Computed values

Within DFT-PBE, cubic SrNbO$_{3}$ ((001) biaxial strain, ε = -0.75%) is found to have a density ρ of 5.747 g/cm3, a mean nearest-neighbour distance of 2.184 Å, a shortest Sr nearest-neighbour distance of 2.846 Å, a distance from Sr to its farthest first-shell neighbor of 2.864 Å and an ε$_{⊥}$ (normal to the (001) plane) of 0.485 %.